Computed values

At the HSE06 level, CsAlSe3 (space group Cc) (+1.6% biaxial strain in the (001) plane, other dimensions held) shows a frequency of the lowest Γ-point optical mode (negative values denote imaginary frequencies) of 18.89 cm⁻¹.
According to PBEsol, WMoGe₄ (space group No. 12) has a frequency of the lowest Γ-point optical mode (negative values denote imaginary frequencies) of 118.8 cm⁻¹.